Computed values

PBEsol on HSE06 geometries run on 4H-carborundum, N interstitial defect (N_i), 4H polytype, charge 0, spin 1/2, about Cs symmetry, nucleus: C with 1 N at 1.37 Å and 2 Si at 1.79 Å, with the most spin finished: A_iso(¹³C) = 45.5 MHz, dipolar ¹³C hyperfine coupling constant T (A∥ = a_iso + 2T) = 57.3 MHz, site spin magnetisation (Voronoi-cell integration) = 0.594 electrons
r2SCAN on HSE06 geometries run on cubic carbon in No. 227, Cl on a lattice site (Cl_C), charge +1, spin 1, about C2v symmetry, nucleus: C with 4 C at 1.52 to 1.55 Å, 2.26 Å from the atom with the most spin, mean of 2 alike (remark: in a test radical the isotropic part was over 25% off the all-electron value) finished: A_iso(¹³C) = 15.1 MHz, dipolar ¹³C hyperfine coupling constant T (A∥ = a_iso + 2T) = 1.22 MHz